1. TiO₂ in the rutile structure with Ti partially replaced by B and Ta (1 and 1, respectively, in 8 formula units), lowest-energy arrangement identified, zero stress, space group P1, ideal rutile cell setting with a ≤ b: PBEsol on r2SCAN+rVV10 geometries (remark: not checked against measurements) mean Born effective charge of B along a 3.24 e, mean Born effective charge of B along b 1.56 e, mean Born effective charge of B along c 3.82 e, mean Born effective charge of O along a -2.74 e, mean Born effective charge of O along b -2.78 e, mean Born effective charge of O along c -3.33 e